Calculated properties

compound	space group	case	theory	remark	result
tetragonal Ti$_4$Ru$_5$Ga	No. 123	-	DFT-PBEsol	-	formation enthalpy -0.71 eV/atom
orthorhombic MnCoB$_2$	No. 26	-	DFT-HSE06	-	theoretical E$_{gap}$ 0.00 eV
NbVO5	P4/nmm	(100) surface, 10.2 Å film	DFT-r2SCAN	-	theoretical direct gap E$_g$,dir 2.213 eV
monoclinic ordered MoP$_{1.5}$As$_{0.5}$(010) slab	No. 8	slab thickness = 9.4 Å	r2SCAN+SOC	-	work function φ 4.33 eV
monoclinic Sc$_3$Hf$_2$ZrN$_6$(010) slab	No. 12	slab thickness = 9.5 Å	DFT-HSE06	-	average DOS within approximately ±0.2 eV of the Fermi level 0.375 states/eV per atom
trigonal WMoC	No. 164	neutral W vacancy defect (Vac$_{W}$), periodic cell with 24 atoms	DFT-r2SCAN	-	mean outward displacement of first-shell atoms from the defect site -0.056 Å; largest atomic shift in the host crystal 0.075 Å
tetragonal MgNb$_2$Rh$_3$(110) slab	No. 123	slab thickness = 4.1 Å	DFT-PBEsol	-	work function φ 4.18 eV
monoclinic CdZn$_5$Se$_6$	No. 8	-	DFT-r2SCAN	-	lattice parameter a 15.08 Å; b lattice parameter 4.045 Å; unit-cell edge length c 9.686 Å
monoclinic Ca$_2$Ag$_3$AuGe$_2$S$_4$Se$_4$	No. 3	-	PET-MAD-S 1.6 (machine-learned potential)	doubtful: it relaxed to a cell whose proportions differ from the given one's by over 8%	mean atomic volume 24.0 A^3/atom
hexagonal SrRhAs	No. 194	-	DFT-r2SCAN	-	lattice parameter a 4.180 Å; unit-cell edge length c 9.172 Å; mass per unit volume 6.351 g/cc; average nearest-neighbor distance ⟨d$_{NN}$⟩ 2.719 Å; minimum nearest-neighbour distance 2.413 Å
orthorhombic EuFeO$_3$	No. 62	-	DFT-PBEsol	not the ground state	average DOS within approximately ±0.4 eV of the Fermi level 1.769 states/eV per atom; spin polarization P close to the Fermi level 58.67 %; max. atomic spin moment m$_s$ 6.343 μB
tetragonal CsMgBi	No. 129	-	TM	-	reciprocal of the direction-averaged inverse hole effective mass 0.405 m₀